DFT results

GaN/Ge0.7Al0.3O1.85 interface / r²SCAN with hybrid band edges (remark: a learned potential made the glass; this method failed a lab check: barrier for electrons) / electron barrier 1.619 eV
InSb0.0625As0.9375/Ga0.8125Al0.1875Sb heterostructure, coherently strained to (001)-oriented InAs / HSE06 with spin–orbit coupling / electron barrier from the first layer into the second 1.031 eV / hole barrier from the first layer into the second -0.433 eV / theoretical first layer's gap 0.212 eV / theoretical second layer's gap 0.810 eV
Au(111) on YF3(111) (β-YF3 structure) / r²SCAN+rVV10 (remark: this method failed a lab check: a work of adhesion's change between two substrates) / work of separation 0.49 J/m² / work of adhesion (at most twice the metal's surface energy) 0.49 J/m² / contact angle 127 degrees
LaSi/ZnS(110) stack / r²SCAN with HSE06 band edges (remark: this method failed a lab check: a barrier's change between two contacts on one III–V crystal; this method failed a lab check: a barrier's change between two nitrides or other such compounds on Si or Ge) / electron barrier 0.86 eV / hole barrier 2.50 eV
Ge0.0625Si0.9375/Ge0.34375Si0.65625 heterostructure, coherently strained to (001)-oriented Si / HSE06 with spin–orbit coupling / electron barrier from the first layer into the second 0.096 eV / hole barrier from the first layer into the second -0.293 eV / theoretical first layer's gap 1.073 eV / theoretical second layer's gap 0.875 eV
Ba2ZnN2(001)/AgAlS2(101) interface / r²SCAN+rVV10 / work of separation 1.11 J/m² / shortest distance across 1.79 Å / interface dipole -2.64 eV
ScPt3(100)/BeO(10-10) interface / r²SCAN+rVV10 / shortest distance across 2.15 Å / interface dipole 0.62 eV
orthorhombic BiVO4(010)/trigonal La2O3(01-11) heterointerface / r²SCAN+rVV10 with HSE06 band edges / valence offset (film less substrate) -0.65 eV / conduction offset (film less substrate) -2.38 eV
Sn(100)/CaPdF6(01-12) interface / r²SCAN+rVV10 / shortest distance across 1.98 Å / interface dipole -2.97 eV
Sr3Pt/SiO2 gate stack / r²SCAN with HSE06 band edges (remark: a learned potential made the glass; doubtful) / hole barrier 6.341 eV
Bi in place of Si at the interface of CoSi2(111) on Si(111), type B, 1.95×10¹⁴ per cm² / HSE06 hybrid DFT (remark: an idealized interface; the same calculation in r2SCAN failed its lab check) / shift of the electron barrier (doped less clean) -0.34 eV
Ta3Sr/ZrO2 gate stack / r²SCAN with HSE06 band edges (remark: a learned potential made the glass; doubtful) / hole barrier 4.342 eV
bilayer NbS2Cl2 / r²SCAN+rVV10 / normal stiffness 46.8 GPa/nm / shear stiffness 11.8 GPa/nm / gap between the layers' outermost nuclei 2.189 Å
TaNi3(001)/Ag2ZnSiS4(010) interface / r²SCAN+rVV10 (remark: this method failed a lab check: work of separation) / work of separation 1.64 J/m²
TiN(001) contact on In0.5Ga0.5As(001) with Al at the Ga or In site of the interface, 0.72×10¹⁴ atoms/cm² / r2SCAN meta-GGA (remark: the Fermi level reaches a band edge; an idealized interface; this method failed its lab check on Si and Ge) / shift of the electron barrier (doped less clean) 0.01 eV
crystalline NbRu on amorphous ZrO2 with 2 O/nm² between them / r2SCAN meta-GGA (remark: a learned potential made the glass; this method failed its lab check) / effective work function 4.036 eV
P-6m2 WN(10-10) on P-1 HfZrO4(110) [baddeleyite (110)] / r²SCAN+rVV10 with HSE06 band edges (remark: this method failed a lab check: a barrier's change between two metals on one substrate) / electron barrier 1.88 eV / hole barrier 3.49 eV
TiSi2(111) (C49 structure)/Ca(111) interface / r²SCAN+rVV10 / spacing 1.91 Å
TaSi2(10−11) (C40 type)/Pd(001) interface / r²SCAN+rVV10 (remark: this method failed its lab check) / work of separation 4.43 J/m² / work of adhesion (at most twice the metal's surface energy) 4.20 J/m² / contact angle 0 degrees
P213 CoSi(110) on I-42d ZnSnSb2(110) / r²SCAN+rVV10 with HSE06 band edges (remark: this method failed a lab check: a barrier's change between two metals on one substrate) / electron barrier 0.40 eV / hole barrier -0.04 eV
1L HfS2/TaS2 / r²SCAN+rVV10 / unrelaxed work of separation 0.254 J/m² / spacing 3.296 Å / work function of the contact 6.135 eV / change of vacuum level on adding the sheet -0.069 eV
F-43m AlAs(110) on P-4m2 AlInP2(112) [zincblende (110)], fit 4 / r²SCAN+rVV10 with HSE06 band edges (remark: this method missed its lab check) / valence offset (film less substrate) 0.09 eV / conduction offset (film less substrate) -0.12 eV
1L MoS2/Be0.8Ti0.2O1.2 interface / r²SCAN with hybrid band edges (remark: a learned potential made the glass; this method failed its lab check) / electron barrier 1.985 eV / hole barrier 2.051 eV
GaN/Ba0.7Si0.3O0.95N0.24 interface / r²SCAN with hybrid band edges (remark: a learned potential made the glass) / hole barrier -0.221 eV